formula; space group; system; theory; result
Pb3ZnS3Te; R3m; -; r2SCAN+rVV10; computed smallest valence-to-conduction band gap at the same k-point 1.877 eV
YVN2; P6_3/mmc; at the lattice parameters of YNbN2; HSE; lowest zone-center optical phonon frequency (negative if imaginary) 81.16 cm-1